MoVS2Te2 in P3m1 by PBE+D3(BJ) -> a-axis lattice constant 3.329 Å, lattice parameter c 12.75 Å, mass per unit volume 6.325 g/cm3, mean nearest-neighbour distance 2.484 Å, distance from sulfur to the closest atom in its first coordination shell 2.331 Å, longest S bond length in the first coordination shell 2.418 Å
Hg6ZnSeTe6 in No. 160, biaxial ε∥ = +1%, (0001) plane by PBE -> a-axis lattice constant 4.673 Å, lattice parameter c 78.76 Å, mass per unit volume 7.068 g/cm3, mean nearest-neighbour distance 2.811 Å, distance from tellurium to the closest atom in its first coordination shell 2.682 Å, longest Te bond length in the first coordination shell 2.889 Å